DFT results

Compound, Space group, Functional, Formation energy per atom [eV atom⁻¹]
YTaPd2Sn2, "Pmn21, no. 31", r2SCAN, -0.63
Sc4NiB14, P4/mnc, r2SCAN, -0.64